ZnMnTe₂ in P3̄m1 by WC (remark: not the ground state) => magnetization M 1.12 μB per atom
NiO, nanosheet by HSE03 (remark: doubtful: the cells may be in different spin or electronic states, so their differences needn't come from the stated change) => magnetization M 0.53 μB per atom
L12 MnZn₃ in Pm3̄m by TPSS (remark: not the ground state) => magnetization M 0.65 μB per atom
MnFe₂Co in Pmmm by DFT-PBEsol => magnetization M 2.01 μB per atom
CrPtS₄ in P2/m by rVV10 => magnetization M 0.40 μB per atom
CrCo₂Ge in Fm3̄m, at 8 GPa by DFT (LDA) => magnetization M 0.99 μB per atom
VReS₃Te in P3m1, fixed WReS₃Te cell by PBE+D3(BJ) => magnetization M 0.11 μB per atom
LaFe₃B₄O₁₂ in R32, (0001) biaxial strain, ε = -0.75% by PBEsol+U (remark: not the ground state) => magnetization M 0.75 μB per atom
GdOs₂Pd₂B₄ in P4₂ by PBE+U => magnetization M 0.79 μB per atom
FeCoO₂ in P3m1 by vdW-DF-C09 => magnetization M 1.68 μB per atom
RhNiGa₉ in Pc by DFT-PBE => magnetization M 0.00 μB per atom
Ce₂S₂Te in P3̄m1 by HSEsol => magnetization M 0.40 μB per atom
MnFePtNi in P4mm by DFT-PBEsol (remark: doubtful) => magnetization M 0.00 μB per atom
NdLaBr₄, nanosheet, ε_biax = +6% in plane by DFT-HSE06 => magnetization M 0.72 μB per atom
Fe₃GaO₆ in R3 by mBJ => magnetization M 0.50 μB per atom
MnFe₃Pt₂Pd₂ in Pmmm by LAK => magnetization M 1.84 μB per atom
Fe₃Co₈Pd in P2/m, (010) biaxial strain, ε = +1% by DFT-PBEsol => magnetization M 1.73 μB per atom
K₃GdF₆ in P2₁/c by PBE+U => magnetization M 0.70 μB per atom
antiperovskite Co₃SnC in Pm3̄m, (001) biaxial strain, ε = +2.4% by DFT-PBE => magnetization M 0.39 μB per atom
α-VSO₅, spins antiparallel between neighbouring (100) planes by PBE+U => magnetization M 0.00 μB per atom
V3Mn3Sn2 in Amm2, -0.8% biaxial strain in the (001) plane by DFT (LDA) (remark: doubtful) => magnetization M 0.39 μB per atom
FePt₂Ni in P4/mmm by DFT-r2SCAN => magnetization M 1.20 μB per atom
SrMgFeF6 in P-31c by PBE+U => magnetization M 0.44 μB per atom
cubic perovskite KMnF3 in Pm-3m, spins ferromagnetic by DFT-PBE => magnetization M 1.00 μB per atom
HfMoO₄ in P4/mmm by vdW-DF-cx (remark: not the ground state) => magnetization M 0.33 μB per atom
CoAg in P6̄m2 by r²SCAN+rVV10 => magnetization M 0.93 μB per atom
corundum-type Fe₂O₃ by LDA+U => magnetization M 0.00 μB per atom; vs observed: saturation moment per atom 0.002 μB (α (hematite), in a saturating field, along perpendicular to [111], weak ferromagnetic moment of canted antiferromagnet)
MgCdCo₂O₄ in R3m by DFT-PBEsol => magnetization M 0.73 μB per atom
CaCr₄O₇ in C2/c by DFT-r2SCAN => magnetization M 1.00 μB per atom
Y₂MnFeO₆ in Fm3̄m by DFT (LDA) => magnetization M 0.70 μB per atom
Ca₂MoCrO₆ in P4/mmm by PBE+U => magnetization M 0.00 μB per atom
VAlO3 in R-3 by PBE+U => magnetization M 0.00 μB per atom